## AlRu<sub>4</sub>Ti<sub>3</sub> (Pmmm, #47)
r2SCAN meta-GGA results
unscreened Drude ħω_p: 4.23 eV
smallest principal Drude plasma energy ħω_p: 3.35 eV
lowest plasmon energy: 15.18 eV
total solar absorptance of an opaque surface: 45 %
daylight transmittance of a 10 nm film: 12 %
energy width ΔE of the hyperbolic window: 0.00 eV

## SnCrTe<sub>3</sub> (P2<sub>1</sub>/m, #11)
r²SCAN+rVV10 results
net magnetic moment μ: 0.60 μ_B/atom

## W<sub>3</sub>O<sub>8</sub> (Cmmm, #65)
r²SCAN+U results
density of states at the Fermi level: 0.072 per eV per atom

## La2PdSn6 (Amm2)
r2SCAN meta-GGA results
V<sub>zz</sub> at the Pd nucleus: -3.27 ×10²¹ V/m²
asymmetry parameter of the electric field gradient at Pd: 0.15
magnitude of the Pd quadrupole coupling constant: 52.2 MHz
frequency of the uppermost Pd NQR line: 15.6 MHz

## IrV<sub>12</sub>Si<sub>3</sub> (Pmmm, #47)
r2SCAN meta-GGA results
density of states at the Fermi level: 0.96 per eV per atom

## GaPtCaBa (Amm2, #38)
r2SCAN meta-GGA results
wavelength of the dip in R(λ): 670 nm
reflectance at the dip: 46 %

## Al<sub>3</sub>Rh<sub>2</sub>Fe (P4/mmm, #123)
r2SCAN meta-GGA results
shear modulus of elasticity: 101 GPa
E: 251 GPa
negative ratio of transverse to axial strain: 0.24
ρ<sub>calc</sub>: 7.31 g/cm3
bulk modulus of elasticity: 159 GPa
universal anisotropy index A^U: 0.49

## IrSbTe (P21/c)
r2SCAN meta-GGA results
energy above the hull (EAH): 0.0 meV/atom
E<sub>coh</sub>: 4.46 eV per atom
ρ<sub>calc</sub>: 10.52 g/cm3
ΔE<sub>f</sub> with SOC: -0.462 eV per atom
experiment: IrSbTe (pyrite type, P213): density = 11.2 g/cm³ (298 K, ordered, X-ray density)

## Lu(IO3)F2 (C2)
r2SCAN meta-GGA results
average net Bader charge per Lu atom: 2.36 e
average net Bader charge per I atom: 2.80 e
average net Bader charge per O atom: -1.18 e
average net Bader charge per F atom: -0.81 e

## ZrSc<sub>3</sub>Ag<sub>3</sub>S<sub>8</sub> (R-3m, #166)
HSE06 hybrid DFT results
theoretical band gap: 2.16 eV

## LaCmPo<sub>6</sub> (Amm2, #38)
r²SCAN+rVV10 results
abs(m<sub>s</sub>) on Cm (SOC): 6.79 Bohr magnetons

## C<sub>13</sub>H<sub>11</sub>ClN<sub>2</sub>OPt (P-1, #2)
r²SCAN+rVV10 shifted to the HSE06 gap results
n(589 nm) at 22° from the a axis: 1.65
refractive index (589 nm, 22° from c): 2.32
real part of the refractive index at 589 nm with the electric field 31° off the b axis: 3.55